Computed values

GaAs [F-43m, no. 216], Mn_Ga at the Ga core of the vacancy-type Frank partial dislocation, (111) stacking fault bounded by a 1/3⟨111⟩ partial running along ⟨110⟩, minimum-energy core found, linear defect density 1 per 16.0 Å
functional: r²SCAN
d_NN(Mn) at the dislocation core, q = -1: 2.54 Å
Loewdin partial charge of the manganese atom at the dislocation core, for overall defect charge -1: 1.08 e
Hirshfeld-projected atomic moment of manganese at the dislocation core for defect charge -1: 4.47 μ_B
distance from the dislocation core center to the most stable site, q = -1: 5.4 Å
excess Voronoi volume of its most stable site in the clean dislocation core, for charge state -1: 13.6 %

Nb [Im-3m, no. 229], Mn solute substituting for Nb at the 71° mixed dislocation with Burgers vector 1/2⟨111⟩, slip vector 1/2⟨111⟩ on (110), line sense along ⟨111⟩, one defect per 8.5 Å of dislocation length
functional: PBEsol
shortest interatomic distance to Mn at the core: 2.39 Å
Löwdin atomic charge of Mn at the dislocation core: 0.33 e
distance from the dislocation core center to the most stable site: 1.5 Å
excess Voronoi volume of the lowest-energy site, evaluated in the undecorated dislocation core: -4.1 %